DFT results

| formula | space group | case | theory | nearest-neighbor Ag-O distance (charge state +2) [Å] | nearest-neighbor Ag-O distance (charge state +1) [Å] |
|---|---|---|---|---|---|
| MgZnO<sub>2</sub> | Pmc2<sub>1</sub> | Ag at an interstitial site (Ag<sub>i</sub>), ordered alloy | HSE06 | 1.98 | 2.13 |